{"formula": "Mn2Ga2S5 (manganese gallium sulfide)", "sg": "P-3m1", "case": "spins alternating (11-20) planes", "xc": "r²SCAN+rVV10", "net magnetization [μB/atom]": 0.00}
{"formula": "MnTi2Se4", "sg": "C2/m", "case": "spins up-up-down", "xc": "PBEsol", "net magnetization [μB/atom]": 0.17}